DFT results

1. InSb (F-43m) with Se on 3.12% of the Sb sites (4.5×10²⁰ cm⁻³), periodic array of neutral dopants, at the undoped r2SCAN+rVV10 lattice, no spin-orbit coupling: HSE06 on r2SCAN geometries (remark: not checked against measurements; the Fermi level is uncertain; the sampled k-points may miss some valleys) Fermi level above the conduction band edge 1.076 eV
2. GaAlAs2:Si (P-4m2, [Si] = 6.8×10²⁰ cm⁻³, 6.25% of Al sites), ordered alloy, periodic array of neutral dopants, at the undoped r2SCAN lattice, no spin-orbit coupling: HSE06 on r2SCAN geometries (remark: not checked against measurements; the sampled k-points may miss some valleys) Fermi level above the conduction band edge (undoped host with as many electrons in jellium) 0.395 eV
3. InGaZnO4 (R3m) with Hf on 4% of the Zn sites (4.9×10²⁰ cm⁻³), crystal with Ga and Zn in separate layers, periodic array of neutral dopants, at the undoped r2SCAN lattice, no spin-orbit coupling: LAK on r2SCAN geometries (remark: not checked against measurements) Fermi level above the conduction band edge (undoped host with as many electrons in jellium) 1.109 eV
4. CdTe (F-43m) with I on 3.12% of the Te sites (4.5×10²⁰ cm⁻³), periodic array of neutral dopants, at the undoped r2SCAN+rVV10 lattice, no spin-orbit coupling: HSE06 on r2SCAN geometries (remark: not checked against measurements; the sampled k-points may miss some valleys) Fermi level above the conduction band edge 1.035 eV
5. InGaZnO4 (R3m) with Re on 11.1% of the Zn sites (1.4×10²¹ cm⁻³), crystal with Ga and Zn in separate layers, periodic array of neutral dopants, at the undoped r2SCAN lattice, site symmetry 1, no spin-orbit coupling: TASK on r2SCAN geometries (remark: not checked against measurements; another form is close in energy, and other methods may prefer it) Fermi level above the conduction band edge 1.180 eV
6. anatase TiO2 (I41/amd) with F on 1.56% of the O sites (9.1×10²⁰ cm⁻³), periodic array of neutral dopants, at the undoped r2SCAN lattice, no spin-orbit coupling: r²SCAN (remark: not checked against measurements) Fermi level above the conduction band edge (undoped host with as many electrons in jellium) 0.317 eV
7. Cl_O-doped Zn2SnO4 (P4122) at 1.56% O-site occupancy, 7.7×10²⁰ cm⁻³, periodic array of neutral dopants, site beside 3 Zn and 1 Sn, at the undoped r2SCAN lattice, no spin-orbit coupling: TASK on r2SCAN geometries (remark: not checked against measurements) Fermi level above the conduction band edge (undoped host with as many electrons in rigid bands) 0.888 eV, density of states at the Fermi level (undoped host with as many electrons in rigid bands) 1.6e+21 per eV per cm³
8. 2H-MoTe2 (P63/mmc) with I on 1% of the Te sites (2.6×10²⁰ cm⁻³), bulk layered crystal, periodic array of neutral dopants, at the undoped r2SCAN+rVV10 lattice, no spin-orbit coupling: TASK on r2SCAN+rVV10 geometries (remark: not checked against measurements) Fermi level above the conduction band edge (undoped host with as many electrons in rigid bands) 0.048 eV, density of states at the Fermi level (undoped host with as many electrons in rigid bands) 1.1e+22 per eV per cm³
9. InGaZnO4 (R3m) with La on 6.25% of the Zn sites (7.7×10²⁰ cm⁻³), crystal with Ga and Zn in separate layers, periodic array of neutral dopants, at the undoped r2SCAN lattice, no spin-orbit coupling: r²SCAN (remark: not checked against measurements) Fermi level above the conduction band edge (undoped host with as many electrons in jellium) 1.003 eV
10. orthorhombic Pmc2₁ MgZnO2 with In at 1.3×10²¹ cm⁻³ on 6.25% of Zn sites, ordered alloy, periodic array of neutral dopants, at the undoped r2SCAN lattice, no spin-orbit coupling: HSE06 on r2SCAN geometries (remark: not checked against measurements) Fermi level above the conduction band edge (undoped host with as many electrons in jellium) 1.144 eV
11. cubic SrTiO3 (Pm-3m) with La on 12.5% of the Sr sites (2.1×10²¹ cm⁻³), periodic array of neutral dopants, at the undoped r2SCAN lattice, no spin-orbit coupling: TASK on r2SCAN geometries (remark: not checked against measurements; forms that distort the whole host were lower) Fermi level above the conduction band edge (undoped host with as many electrons in rigid bands) 0.203 eV, density of states at the Fermi level (undoped host with as many electrons in rigid bands) 1.7e+22 per eV per cm³
12. InGaZnO4 (R3m) with Tl on 11.1% of the Zn sites (1.4×10²¹ cm⁻³), crystal with Ga and Zn in separate layers, periodic array of neutral dopants, at the undoped r2SCAN lattice, no spin-orbit coupling: LAK on r2SCAN geometries (remark: not checked against measurements) Fermi level above the conduction band edge (undoped host with as many electrons in jellium) 1.312 eV
13. InGaZnO4 (R3m) with I on 2.78% of the O sites (1.4×10²¹ cm⁻³), crystal with Ga and Zn in separate layers, periodic array of neutral dopants, site beside 1 Ga and 3 Zn, at the undoped r2SCAN lattice, no spin-orbit coupling: TASK on r2SCAN geometries (remark: not checked against measurements) Fermi level above the conduction band edge (undoped host with as many electrons in jellium) 1.262 eV
14. orthorhombic Pmc2₁ MgZnO2 with Ce at 2.6×10²¹ cm⁻³ on 12.5% of Zn sites, ordered alloy, periodic array of neutral dopants, at the undoped r2SCAN lattice, no spin-orbit coupling: HSE06 on r2SCAN geometries (remark: not checked against measurements) Fermi level above the conduction band edge 1.541 eV
15. α-Ga2O3 (R-3c) with Ge on 6.25% of the Ga sites (2.6×10²¹ cm⁻³), periodic array of neutral dopants, at the undoped r2SCAN lattice, no spin-orbit coupling: TASK on r2SCAN geometries (remark: not checked against measurements) Fermi level above the conduction band edge 1.637 eV
16. Sn-substituted GaP (F-43m, 3.12% Sn occupancy on the Ga site, 7.7×10²⁰ cm⁻³), periodic array of neutral dopants, at the undoped r2SCAN lattice, no spin-orbit coupling: LAK on r2SCAN geometries (remark: not checked against measurements; the sampled k-points may miss some valleys) Fermi level above the conduction band edge 0.203 eV
17. InAlP2 (space group P-4m2) with 12.5% of the In atoms replaced by Si (1.4×10²¹ cm⁻³), ordered alloy, periodic array of neutral dopants, at the undoped r2SCAN lattice, no spin-orbit coupling: HSE06 on r2SCAN geometries (remark: not checked against measurements) Fermi level above the conduction band edge (undoped host with as many electrons in rigid bands) 0.415 eV, density of states at the Fermi level (undoped host with as many electrons in rigid bands) 6.9e+21 per eV per cm³
18. Sn-substituted GaSb (F-43m, 3.12% Sn occupancy on the Ga site, 5.5×10²⁰ cm⁻³), periodic array of neutral dopants, at the undoped r2SCAN+rVV10 lattice, no spin-orbit coupling: TASK on r2SCAN geometries (remark: not checked against measurements; the sampled k-points may miss some valleys) Fermi level above the conduction band edge (undoped host with as many electrons in jellium) 0.540 eV
19. SnO2 (P42/mnm) doped on the O site at an atomic ratio I/(I + O) = 1.04% (5.7×10²⁰ cm⁻³), periodic array of neutral dopants, at the undoped r2SCAN lattice, site symmetry m, no spin-orbit coupling: r²SCAN (remark: not checked against measurements; another form is close in energy, and other methods may prefer it) Fermi level above the conduction band edge (undoped host with as many electrons in jellium) 0.900 eV
20. Ce-doped cubic SrTiO3 (Pm-3m) with 6.25% of the Sr sites substituted (1.0×10²¹ cm⁻³), periodic array of neutral dopants, at the undoped r2SCAN lattice, no spin-orbit coupling: r²SCAN (remark: not checked against measurements; forms that distort the whole host were lower) Fermi level above the conduction band edge (undoped host with as many electrons in rigid bands) 0.151 eV, density of states at the Fermi level (undoped host with as many electrons in rigid bands) 1.3e+22 per eV per cm³
21. Ia-3 In2O3 containing 1.9×10²¹ Se atoms/cm³ in place of 6.25% of the In atoms, periodic array of neutral dopants, site beside 6 O, at the undoped r2SCAN lattice, site symmetry 1, no spin-orbit coupling: HSE06 on r2SCAN geometries (remark: not checked against measurements; another form is close in energy, and other methods may prefer it) Fermi level above the conduction band edge (undoped host with as many electrons in jellium) 1.774 eV